r²SCAN gives Pd4CuAgAu2 (space group P4/mmm, No. 123) a mean interband ε2 from 800 to 2500 nm of 30.
r2SCAN shifted to the HSE06 gap predicts that BaY2Ge3O10 (space group P2_1/m, No. 11) has a refractive index at long wavelengths of 1.77, an electronic permittivity of 3.13, a refractive index at 589 nm of 1.79, a birefringence at long wavelengths of 0.022, a birefringence at 589 nm of 0.023 and a Abbe number of 51.
r2SCAN+rVV10 gives Na2Tl3Br5 (space group C2/m, No. 12) a mean Bader basin volume (Na) of 9.9 Å³, a mean Bader basin volume (Tl) of 31.8 Å³ and a mean Bader basin volume (Br) of 39.8 Å³.
r²SCAN gives AcFePH (space group P4/nmm) a permittivity at 633 nm (ε1) of 6.6 and a permittivity at 633 nm (ε2) of 12.
r²SCAN predicts that MgHf2Ti3N6 (space group C2/m, No. 12) has an electrons per atom (filled shells, Hf 5d) of 2.3, a band centre from the Fermi level (filled shells, Hf 5d) of -5.06 eV, an electrons per atom (filled shells, Ti 3d) of 2.4, a band centre from the Fermi level (filled shells, Ti 3d) of -3.83 eV, an electrons per atom (filled shells, N 2p) of 4.3 and a band centre from the Fermi level (filled shells, N 2p) of -5.17 eV.
r2SCAN+rVV10 gives Ti3TaSe8 (space group R-3m) a wavelength (dip in reflectance) of 480 nm and a reflectance (dip in reflectance) of 22 %.
r2SCAN+U gives Mg5MnO6 (space group C2/m, No. 12) an energy of formation of -2.85 eV/atom.
r²SCAN predicts that Hf4GaAlC2 (space group P-6m2) has a volume of 16.4 Å³/atom.
r2SCAN+rVV10 shifted to the HSE06 gap gives Ca5MgCl12 (space group C2/m, No. 12) a refractive index at 589 nm (perpendicular to the ab plane) of 1.67, a refractive index at 589 nm (along b) of 1.71 and a refractive index at 589 nm (along a) of 1.71.
r2SCAN+rVV10 predicts that C20H14ClNO3 (space group P-1) has an energy above hull of 223 meV/atom, a cohesive energy of 5.33 eV/atom and a density of 1.52 g/cm³.
r²SCAN predicts that V3Te (space group Pm-3n) has a unscreened plasma energy of free electrons of 3.78 eV, a lowest plasmon of 20.97 eV, a plasmonic quality −ε1/ε2 at 633 nm of 0.06, a sunlight absorbed by an opaque piece of 37 %, a daylight through a 10 nm film of 12 % and a mean interband ε2 from 800 to 2500 nm of 37.
r²SCAN predicts that SrMg2P2 (space group P-3m1) has an electron mass (in the ab plane) of 0.30 m_e and an electron mass (along c) of 1.8 m_e.
r²SCAN predicts that VCo9Al2 (space group P4/mmm, No. 123) has a volume of 11.3 Å³/atom.
r²SCAN gives La4IrAu (space group P2_1/m, No. 11) a colour CIELAB (L*) of 81, a colour CIELAB (a*) of -1, a colour CIELAB (b*) of 15 and a colour CIELAB (C*) of 15.
r2SCAN shifted to the HSE06 gap gives Ba3Sr4Sn4 (space group Immm, No. 71) a refractive index at 589 nm (along a) of 3.77, a refractive index at 589 nm (along b) of 5.09 and a refractive index at 589 nm (along c) of 4.60.
r2SCAN+rVV10 gives Ba2ZnNpS5 (space group Cmc21) a largest spin moment within a sphere of 2.91 μB and a best other order less best altermagnet of -0.4 meV per magnetic atom.
r²SCAN gives Sc3Ga5 (space group Cmcm) an electrons per atom (filled shells, Sc 3d) of 1.9, a band centre from the Fermi level (filled shells, Sc 3d) of -1.74 eV, an electrons per atom (filled shells, Ga 4s) of 1.1, a band centre from the Fermi level (filled shells, Ga 4s) of -6.40 eV, an electrons per atom (filled shells, Ga 4p) of 2.3 and a band centre from the Fermi level (filled shells, Ga 4p) of -3.08 eV.
r²SCAN predicts that Y3Co2Zn4 (space group C2/m, No. 12) has a mean Bader charge (Y) of 1.63 e, a mean Bader charge (Co) of -0.91 e and a mean Bader charge (Zn) of -0.77 e.
r²SCAN gives ZrTa2Nb6 (space group C2/m) an elastic constant (C44) of 43.9 GPa, an elastic constant (C55) of 48.3 GPa, an elastic constant (C66) of 38.4 GPa, an elastic constant (C15) of -6.0 GPa, an elastic constant (C25) of 15.9 GPa and an elastic constant (C35) of -2.5 GPa.
GW (G0W0@r2SCAN) gives TmN (space group Fm-3m) (remark: 4f levels left out) a calculated least direct gap of 1.64 eV, a quasiparticle weight at valence top of 0.75 and a quasiparticle weight at conduction bottom of 0.80.
r²SCAN gives VCoRuAl (space group F-43m) an absorption of a small sphere in water (400 to 700 nm) of 6.7 μm²/μm³ and an absorption of a small sphere in water (700 to 1350 nm) of 2.8 μm²/μm³.
r2SCAN + SOC gives Y2O2S (space group Immm, No. 71) a valence spin splitting of 0.00 meV, a valence spin splitting coefficient α of 0.00 eV Å, a conduction spin splitting of 0.00 meV and a conduction spin splitting coefficient α of 0.00 eV Å.
HSE gives La2YTe4 (space group Imma, No. 74) a calculated band gap of 0.00 eV.
r²SCAN predicts that Ca2IrPd3Ge4 (space group P-4m2, No. 115) has an electrons per atom (filled shells, Ge 4p) of 3.0 and a band centre from the Fermi level (filled shells, Ge 4p) of -3.58 eV.